Within PBEsol, NiV (P4/mmm, tetragonal) is found to have a formation energy of -0.20 eV per atom.
Within r2SCAN, KBr3 (R-3m) is found to have a formation energy of -1.12 eV per atom.
Within r2SCAN, Al$_4$AsSb$_3$ (Amm2, orthorhombic) is found to have a formation energy of -0.33 eV per atom.
Al$_3$Li$_2$NiY$_3$ (P-62m, hexagonal) was studied in MACE-MPA-0 (machine-learned potential), where its formation energy equals -0.35 eV per atom.
Within SevenNet-0 (machine-learned potential), GaB$_2$P$_3$ (P3m1, trigonal) is found to have a formation energy of -0.23 eV per atom.
Within TM, VW$_3$Se$_4$Te$_4$ (Pmm2, orthorhombic) (remark: doubtful: it includes the strain energy of another functional's geometry) is found to have a formation energy of -0.40 eV per atom.
Ga$_6$ScMg (P4/mmm, tetragonal) was studied in N12, where its formation energy equals -0.36 eV per atom.
Within PBEsol, NaKO (Cmce, orthorhombic) is found to have a formation energy of -1.05 eV per atom.
TiSc (P-6m2, hexagonal) (m/n superlattice, m = 1, n = 1) was studied in r2SCAN, where its formation energy equals 0.11 eV per atom.
Cu$_3$Ru (P-6m2, hexagonal) was studied in LDA, where its formation energy equals 0.19 eV per atom.
Sr$_2$BaAs$_2$ (P-3m1, trigonal) was studied in PBEsol, where its formation energy equals -1.11 eV per atom.
Within LDA, Nb$_3$Se$_2$Te$_4$ (P3m1, trigonal) is found to have a formation energy of -0.57 eV per atom.